crystal; symmetry; case; theory; remark; result
hexagonal Ti4InC2O; No. 187; -; AM05; -; near-Fermi-level density of states (DOS, window half-width ≈ 0.2 eV) 0.366 states/eV per atom
δ-WN; No. 187; +6.75% [0001]/[1-100] shear strain; HSE06; -; "near-Fermi-level density of states (DOS, window half-width ≈ 0.2 eV) 0.451 states/eV per atom; average electron speed at the Fermi level 7.576 10⁵ m/s; E_strained − E_unstrained 18.94 meV per atom; σ_shear 8.080 GPa"
hexagonal Zr2S; No. 194; at 5 gigapascals; PBEsol; -; near-Fermi-level density of states (DOS, window half-width ≈ 0.2 eV) 0.438 states/eV per atom
triclinic CuHgGe2P3As; No. 1; -; BEEF-vdW; -; near-Fermi-level density of states (DOS, window half-width ≈ 0.2 eV) 0.484 states/eV per atom
tetragonal Ni5AlSe2; No. 139; biaxially strained by +1.5% in the (001) plane; r2SCAN+D3(BJ); -; "near-Fermi-level density of states (DOS, window half-width ≈ 0.2 eV) 0.548 states/eV per atom; E_strained − E_unstrained 2.867 meV per atom; average of the two in-plane principal stresses (tension taken as positive) 2.058 GPa"
trigonal V2O; No. 164; -; r2SCAN; -; "near-Fermi-level density of states (DOS, window half-width ≈ 0.2 eV) 0.650 states/eV per atom; average electron speed at the Fermi level 2.601 10⁵ m/s"
monoclinic Ta2CoNiSi4; No. 6; -; PBEsol; -; near-Fermi-level density of states (DOS, window half-width ≈ 0.2 eV) 0.333 states/eV per atom
HfZrPt2Pd4; P4/mmm; -; r2SCAN; doubtful: the average over energy may be far from the value at the Fermi level itself, and can even change the other way; near-Fermi-level density of states (DOS, window half-width ≈ 0.2 eV) 0.252 states/eV per atom
cubic Fe6PtNi; No. 225; -; PBEsol; doubtful; "near-Fermi-level density of states (DOS, window half-width ≈ 0.2 eV) 1.127 states/eV per atom; spin polarisation in the vicinity of the Fermi level -51.09 %"
monoclinic Co3PdNi4; No. 12; under biaxial strain of +2% in the (100) plane, other dimensions fixed; r2SCAN; -; "near-Fermi-level density of states (DOS, window half-width ≈ 0.2 eV) 0.941 states/eV per atom; spin polarisation in the vicinity of the Fermi level -71.57 %; maximum atom-resolved spin moment 1.986 Bohr magnetons"
cubic Y2AuIr; No. 225; -; PBEsol; -; "near-Fermi-level density of states (DOS, window half-width ≈ 0.2 eV) 0.526 states/eV per atom; average electron speed at the Fermi level 6.642 10⁵ m/s; Hill-averaged shear modulus GH 39.20 GPa; VRH Young's modulus 106.0 GPa; elastic modulus C11 167.8 GPa; elastic modulus C12 95.27 GPa"
tetragonal Nb6MoRu; No. 139; -; r2SCAN; -; near-Fermi-level density of states (DOS, window half-width ≈ 0.2 eV) 0.618 states/eV per atom